HSE06 on r2SCAN geometries predicts that an O atom (bonded to 3 In and 1 Ga; 3.01 Å from the defect) at an O vacancy holding two H (charge +2; as one H on metal and a hydroxyl; the missing O was bonded to 1 In, 1 Ga and 2 Zn; nearest metals Ga at 1.8 Å, In at 2.1 Å, Zn at 2.4 Å, Zn at 2.5 Å and In at 3.5 Å) in amorphous InGaZnO4 (cooled at 270 K/ps) (remark: such values missed their lab check; a learned potential made the glass) has a ¹⁷O QCC (C_Q) of 3.07 MHz.